First-principles data

We ran r2SCAN on a free-standing 0.42 nm diameter [100] nanowire of ZrSi2 (Cmcm) (3 atoms per repeat, as ZrSi2) and found that its fraction of bulk bonds broken in the ideal cut (bond cutoff 3.27 Å) is 62 % and its proportion of under-coordinated atoms in the unrelaxed, as-cut geometry is 100 %.
We ran HSE06 on a complex of substitutional Pt and substitutional S in diamond cubic silicon (most stable geometry for each charge state) (remark: the spin is unsure) and found that its lowest eigenvalue of the elastic dipole tensor in charge state 0 (positive for lattice expansion) is -5.9 eV, its intermediate eigenvalue of the elastic dipole tensor in charge state 0 (positive for lattice expansion) is -5.9 eV and its largest principal value of the elastic dipole tensor in charge state 0 (positive for lattice expansion) is 3.1 eV.
When interstitial F in V (Im-3m) (under 1 bar each of HF and H2, if no compound forms) is calculated with RPBE on rescaled r2SCAN geometries (remark: not checked against measurements; run without spin, though r2SCAN would give the crystal moments), the log10 of the fluorine solubility (atoms per host atom) at 100 °C is -18.6, the log10 of the fluorine solubility (atoms per host atom) at 400 °C is -12.2 and the log10 of the fluorine solubility (atoms per host atom) at 800 °C is -9.1.
When C at the O position in monoclinic zirconia (O site, CN = 3 (Zr), d_avg = 2.09 Å, M = 1 μB (q = +1), 0 μB (q = 0), metastable at q = 0) is calculated with r2SCAN (remark: one charge is never the lowest (negative U); the host also self-traps holes; such energies were too low in their lab check), the photon energy of vertical emission on hole capture at charge 0, if radiative is 1.74 eV and the E_opt (vertical), hole photoionization to the valence band from charge +1 is 3.69 eV.
We ran B3LYP-D4/C-PCM on the aqueous oxidation of the Si-P bond of Si(OH)3-PH2 (a cluster model of phosphorus-doped silicon) by HO2⁻ (3 further explicit waters, etchant at 1 mol/L, multistep oxidation) (remark: this method missed its lab check) and found that its free energy rise between the two structures that determine the ωB97M-V barrier (25 °C) is 48.2 kJ mol⁻¹.
When an ordered monolayer of the alkyne C8H6 (R-C≡CH → RCC* + ½ H2, R = phenyl) on bare Ag(111) surface (4.63 × 10¹⁴ molecules/cm², 2 per cell) is calculated with rev-vdW-DF2 (remark: not checked against measurements), the SAM formation energy per molecule vs the unfunctionalized surface and gas-phase precursor (negative if exothermic) is -0.46 eV, the reaction energy per unit area relative to the uncoated surface and gas-phase molecules (negative = favorable) is -2.1 eV/nm² and the bare-surface work function Φ0 is 4.78 eV.
We ran rev-vdW-DF2 on the reaction Ru(C2H5)Cp(CO)2* + O* → Ru(C2H5)Cp(CO)* + CO2* on Ru(10-15) precovered with 5.9 O per nm² (in-plane cell area 1.69 nm²) (remark: this method missed its lab check on clean surfaces' barriers; the layer rearranges into a higher form than its reference, and a lower one may exist; the barrier may be far too high, as the path may not begin at the reactant's lowest pose; the search may have missed a lower arrangement of the layer; the barrier may be too low, as DFT didn't follow the whole path; DFT didn't follow the whole path) and found that its transition-state energy relative to the separately adsorbed reactants is 1.34 eV.
When As at the Al position in sapphire (alumina) (spin magnetic moments of 0 and 1 μB in charge states +2 and +1, respectively) is calculated with HSE06 + one-dimensional multiphonon theory (remark: one charge is never the lowest (negative U); from an extrapolated curve; other routes probably dominate; such values missed their lab check badly, and real capture can be far faster), the electron-capture cross section of the +2 charge state at 300 K, direct multiphonon process is 1.3e-16 cm², the electron-capture cross section of the +2 charge state at 150 K, direct multiphonon process is 1.6e-16 cm², the electron-capture cross section of the +2 charge state at 450 K, direct multiphonon process is 2.2e-16 cm², the electron trapping coefficient at 300 K via direct multiphonon emission, trap charge state +2 prior to capture is 2.5e-09 cm³/s and the activation energy of the electron capture cross-section near 300 K, charge state +2 is 0.01 eV.
We ran HSE06 on a complex of As at the Si position and vanadium at the Si position in 4H-silicon carbide (#186) (4H polytype, charge +1, spin 1/2, on the hexagonal site of Si and the quasi-cubic site of Si, about Cs symmetry, nucleus: V with 4 C at 1.94 to 2.02 Å, part of the defect and with the most spin) (remark: not checked against measurements) and found that its vanadium-51 quadrupolar coupling CQ is 7.23 MHz and its EFG asymmetry parameter η is 0.11.
When the reaction 5 MoH2Cp2(g) + 6 SiH2I2(g) → Mo5Si3(s) + 10 CpH(g) + 3 SiI4(g) + 6 H2(g) is calculated with ωB97M-V with measured sublimation enthalpies and rev-vdW-DF2's formation energy of the solid (remark: this method missed its lab check), the ΔH_rxn(298 K) is -5.26 eV.
When the product complex of the gas-phase abstraction Rh(C2H4)2(acac) + O → Rh(CH3C(O)CHC(CH2)O)(C2H4)2 + OH (triplet; acac: acetylacetonate) is calculated with ωB97X-D3(BJ), the d(C–H) for the bond broken by the reaction is 3.81 angstrom, the bond order (Mayer) of the C–H bond broken on going from reactants to products is 0.00, the d(O–H) for the bond formed by the reaction is 0.97 angstrom and the Mayer bond order of the new O–H bond made by the reaction is 0.96.
We ran r2SCAN+rVV10 on rock salt-type AlN:Ca,Sn (8.33% Ca, 8.33% Sn, relative to all cations) (fully relaxed Al40Ca4Sn4N48 supercell, one special quasi-random structure) (remark: this method missed its lab check) and found that its relative energy (wurtzite phase = 0) is 337.1 meV per formula unit.
When a surface O atom (bonded to Ta, and to Ta of the adsorbate; 2.1 Å below the adsorbate-free surface's top heavy atom) beside the adsorbed product of the step O-H* + O-Ta(NtBu)(NEt2)2* → (O)2Ta(NtBu)(NEt2)* + HNEt2 (earlier: Ta(NtBu)(NEt2)3 binds at O-H and loses NEt2 as HNEt2) on Ta2O5 (amorphous, 4.7 surface OH per nm²) (0.79 nm⁻² coverage) is calculated with HSE06 ΔSCF on r2SCAN+rVV10 geometries (remark: its lab check passed, but had no case like this; one small patch, and a learned potential made the glass; the surface is metastable, as it has a lower form; the product may have lower forms), the O 1s binding energy (referenced to the vacuum level of the adsorbate-free surface, calibrated to one measured line) is 534.44 eV and the O 1s core-level shift with respect to the substrate line is -0.87 eV.
We ran HSE06 on a Si dangling bond (backed by two N and one O) with added O near the interface of Si4O5N2 on Si(001) (4.1 Å into the amorphous Si4O5N2 from interface 1) (remark: one site in one model; the passivant also bonds to other atoms; its rebonding leaves an atom further out short of a bond; this method missed its lab check) and found that its isotropic hyperfine coupling constant A_iso of the 29Si nucleus with the most spin density, charge state 0 is -364.5 MHz.
When Ga in place of one Si atom in the top plane of the Ni/Si-terminated NiSi(010) surface (axes b < a < c) is calculated with r2SCAN+rVV10 on rescaled rev-vdW-DF2 geometries (remark: the same calculation in rev-vdW-DF2 missed its lab check on pure metals), the energy change on replacing one silicon atom with gallium drawn from gaseous GaH3 less 3/2 H2, the removed atom going to solid silicon is -1.71 eV and the segregation energy E_seg with respect to the same type of site at a depth of 5.0 Å (negative if this site is favoured) is -0.43 eV.
We ran rev-vdW-DF2 on an ordered monolayer of the phosphonic acid C10H6F17O3P (R-PO(OH)2 → RPO3H* + H*, R = 1H,1H,2H,2H-perfluorodecyl, H* on a surface anion) on adsorbate-free rutile-type GeO2(110) (3.74 × 10¹⁴ molecules/cm², 2 per cell) (remark: not checked against measurements; sensitive to the slab's thickness; a proton has passed between the heads, so the equation gives their average form) and found that its SAM formation energy per molecule vs the unfunctionalized surface and gas-phase precursor (negative if exothermic) is -3.15 eV and its reaction energy per unit area relative to the uncoated surface and gas-phase molecules (negative = favorable) is -11.8 eV/nm².
We ran optB88-vdW//rev-vdW-DF2 on CHCCCHCCHO adsorbed on Ir(100) (remark: the same calculation in rev-vdW-DF2 missed its lab check) and found that its formation energy taking CH4(g), H2O(g) and H2(g) as reference states is 5.93 eV.
We ran LAK on r2SCAN geometries on an O atom (bonded to 3 Zn; 3.97 Å from the defect) at interstitial H (charge -1; as a hydroxyl; nearest metals Zn at 2.6 Å, Zn at 2.7 Å, Zn at 2.9 Å, Ga at 3.0 Å and In at 3.2 Å) in amorphous In-Ga-Zn-O (In:Ga:Zn = 1:3:6) (remark: such values missed their lab check; a learned potential made the glass; it may ionize in a larger cell; metals trap two of the electrons, and in HSE06 such forms are almost never as stable as charge +1) and found that its electric quadrupole coupling constant C_Q of the O-17 nucleus is 4.41 MHz.
We ran optB86b-vdW on r2SCAN geometries on the Mo interstitial in titanium monosilicide (TiSi) (#62) (remark: not checked against measurements; it pushes an atom of Si off its site) and found that its dissolution energy of Mo, referenced to bulk Mo is 5.22 eV.
We ran optB88-vdW//rev-vdW-DF2 on the NH3 adsorbate on Mo(110) precovered with acetylacetonate (acac) at an areal density of 1.7 nm⁻² (1.75 nm² cell, acac: acetylacetonate) (remark: the same calculation in rev-vdW-DF2 missed its lab check on clean surfaces; the search may have missed a lower arrangement of the layer) and found that its adsorption energy E_ads (negative = bound) is -0.93 eV.
We ran r2SCAN on Ti at the Nb position in niobium carbide (NbC) (#225) (chemical potentials bounded by the elemental phases or spontaneous vacancy formation, competing compounds not considered) (remark: not checked against measurements) and found that its defect formation energy of dissolved Ti, Nb-rich chemical potentials, bulk Ti reference is -2.25 eV and its defect formation energy of dissolved Ti, C-rich chemical potentials, bulk Ti reference is -2.31 eV.
We ran r2SCAN+rVV10 on a (100) slab in vacuum with 8 cation layers cleaved from bulk rock-salt ZnO (space group Fm-3m) (2 adsorbed H2O per face in a 2×2 cell (36 Å²)) (remark: not checked against measurements; sensitive to the arrangement of H; the k-mesh can miss a band edge) and found that its energy from the valence band maximum to the vacuum level (average of both surfaces) is 5.19 eV, its EA (average of both surfaces) is 3.54 eV and its calculated band gap (counting any surface states) is 1.6 eV.
When the reaction O-H* + MoO2Cl2 → O-MoO2Cl* + HCl (first ligand exchange) on hydroxylated anatase TiO2(001), with 4.7 terminal OH per nm² (1.28 nm² cell) is calculated with HSE06-D3(BJ)//r2SCAN+rVV10 (remark: not checked against measurements), the energy of reaction from isolated reactants to isolated products, at the best site identified is -0.65 eV.
When a Ga atom (neighbours O at 1.82, 1.88 and 1.94 Å; H at 1.52 Å; nearest metal Zn at 2.77 Å; 1.52 Å from the defect) at an O vacancy holding one H (charge -1; as H on metal; the missing O was bonded to 1 In, 1 Ga and 1 Zn; nearest metals In at 1.7 Å, Ga at 1.8 Å, Ga at 2.7 Å, Ga at 3.1 Å and In at 3.7 Å) in amorphous In-Ga-Zn-O (In:Ga:Zn = 3:2:1) is calculated with HSE06 on r2SCAN geometries (remark: such values missed their lab check; a learned potential made the glass; metals trap two of the electrons, and in HSE06 such forms are almost never as stable as charge +1; includes a lasting rearrangement of the glass), the C_Q (e²qQ/h) of ⁷¹Ga is -38.5 MHz and the EFG asymmetry parameter η is 0.76.
We ran r2SCAN on interstitial Cl in NbN (P-6m2) (most stable site, Cl takes a site of N and pushes that atom out, Cl next to 6 Nb and 9 N, host N displaced off the lattice sites) and found that its lowest of the three local vibrational mode energies of Cl (host atoms fixed) is 49 meV, its energy quantum of the second-highest of the three localised chlorine vibrations with the host held fixed is 51 meV and its highest vibrational mode energy ħω of Cl (host atoms fixed) is 53 meV.
We ran r2SCAN on an O atom (bonded to 1 In and 2 Zn; 3.41 Å from the defect) at an O vacancy with one H 2.0 Å away (charge -1; as H on metal; the missing O was bonded to 1 In and 3 Zn; the metals nearest to the vacant site are In at 1.6 Å, Zn at 1.9 Å, Zn at 2.1 Å, Zn at 2.6 Å and Zn at 3.3 Å) in amorphous In-Zn oxide (In:Zn = 1:1) (remark: not checked against measurements; a learned potential made the glass; it may ionize in a larger cell; metals trap two of the electrons, and in HSE06 such forms are almost never as stable as charge +1; without the cell's charged background, about 0.2 eV higher per unit of positive charge; with the core hole its sign may differ) and found that its initial-state O 1s core-level binding energy shift relative to the O average in the defect-free film is -0.59 eV and its ΔEB(O 1s, initial state) with respect to the same site in the defect-free cell is -0.12 eV.
When the CoCl2* → CoCl* + Cl* elementary reaction on Si-terminated CoSi2 ((111) facet) with an Cl precoverage of 9.0 per nm² (in-plane cell area 1.12 nm²) is calculated with r2SCAN+rVV10//rev-vdW-DF2 (remark: the same calculation in rev-vdW-DF2 missed its lab check on clean surfaces' barriers; the surface itself rearranges; the layer rearranges into a higher form than its reference, and a lower one may exist; the saddle has no imaginary mode on a rigid slab; may include a further rebuilding of the surface; the saddle is mainly another motion than the bond's breaking), the reverse barrier height, Eb,rev, from products at infinite separation on the surface is 0.55 eV.
When the reaction Ir(C2H4)2(Cp)* → Ir(C2H4)2* + (Cp)* on Si-terminated IrSi(011) (axes b < a < c) is calculated with r2SCAN+rVV10//rev-vdW-DF2 (remark: this method puts whole depositions too far uphill), the reaction energy with each species adsorbed separately is -1.41 eV.
When an In atom (bonded to 5 O; 3.90 Å from the defect) at interstitial H (charge -1; as H on metal; nearest metals Ga at 1.5 Å, Ga at 2.7 Å, Ga at 2.8 Å, Ga at 3.2 Å and Zn at 3.3 Å) in InGaZnO4 in a low-density amorphous state at 5.53 g/cm³ is calculated with LAK on r2SCAN geometries (remark: such values missed their lab check, which had only other elements; a learned potential made the glass; usually not the lowest form at this charge; includes a lasting rearrangement of the glass), the C_Q(¹¹⁵In) is 283 MHz.
When the gas-phase ligand exchange MoO2(acac)2 + Al(CH3)2Cl → MoO2(acac)Cl + Al(acac)(CH3)2 (acac: acetylacetonate) is calculated with ωB97M-V//ωB97X-D3(BJ) (remark: not checked against measurements), the molar reaction enthalpy ΔrH at T = 298 K is -76.7 kJ mol⁻¹, the ΔG of reaction at 100 °C and 1 bar is -78.9 kJ mol⁻¹, the ΔG of reaction at 200 °C and 1 bar is -79.8 kJ mol⁻¹, the ΔG of reaction at 300 °C and 1 bar is -80.8 kJ mol⁻¹ and the ΔG of reaction at 400 °C and 1 bar is -81.8 kJ mol⁻¹.
We ran r2SCAN on 1L Ga2Se2Te (α-In2Se3 prototype, bottom→top Se-Ga-Se-Ga-Te) (AbCaB phase, octahedral–octahedral, middle anion central, in-plane lattice held at the polar value, zero at the polar form with the fourfold cation beneath) (remark: not checked against measurements; the gap closes away from the polar form, so it's sensitive to the k-mesh) and found that its total energy minus that of the polar structure is 597.98 meV per 5-atom cell.
When the model's 2 O atoms bonded to three Al and one In in the amorphous Al2O3 in a stack of a-Al2O3 on a-In3GaZn2O8 is calculated with PBEsol on HSE06 geometries (remark: atoms' shifts narrowly missed their lab check; one small model of the interface), the mean initial-state O 1s binding energy shift relative to the average in the amorphous Al2O3 interior is 0.52 eV, the lowest initial-state shift ΔEB of the O 1s level relative to its mean in the interior of the amorphous Al2O3 is 0.21 eV and the maximum initial-state O 1s binding energy minus the corresponding average inside the amorphous Al2O3 is 0.84 eV.